Calculated properties

Calculations on the reaction O-AlMe(OiPr)* + OH → O-Al(OiPr)(CH2)* + H2O (hydrogen abstraction by a radical; following O-H* + AlMe2(OiPr) → O-AlMe(OiPr)* + CH4; the grafted Al is bonded to one O and one OH of the surface) on hydroxylated α-cristobalite SiO2(101) (single silanols, 4.9 OH/nm²) (simulation box cross-sectional area: 1.63 nm2) with r2SCAN+rVV10 yield a ΔE_ZPE of reaction, separated products minus separated reactants of -0.01 eV. Calculations on the SiF3-H + H2O2 + F⁻ reaction in water oxidizing the Si-H bond (multi-step oxidation pathway, 3 extra explicit waters, 1 mol L⁻¹ pre-associated etchant) with ωB97M-V/SMD//B3LYP-D4 (remark: this method missed its lab check; no saddle was found, so a constrained structure stands in for it) yield a ΔG_TS1 relative to the sum of the isolated reactants (Si–O bond making, T = 25 °C) of 21.1 kJ mol⁻¹. With RPBE, we obtain for Mg transport along the Σ9 (114)[1-10] symmetric tilt GB in bcc Mo (remark: the same calculation in r2SCAN missed its lab check) a segregation energy relative to the most stable site in bulk Mo (negative = favourable) of -1.07 eV. Calculations on Sr at the Hf position adjacent to F at the O position (Sr_Hf–F_O) in polar orthorhombic HfO2 (Pca2_1, #29) (charge 0, spin 1/2, on the O site with 3 Hf at a mean 2.10 Å, about C1 symmetry, nucleus: Hf with 7 O at 2.03 to 2.27 Å, 3.99 Å from the atom with the most spin) with DFT-HSE06 (remark: this charge is never the stable one; the electron may be partly the host's own; the isotropic part lacks core polarization) yield a Hf-177 isotropic HFCC of 18.0 MHz and an axial part (A∥ − A_iso)/2 of the ¹⁷⁷Hf hyperfine tensor of 4.81 MHz.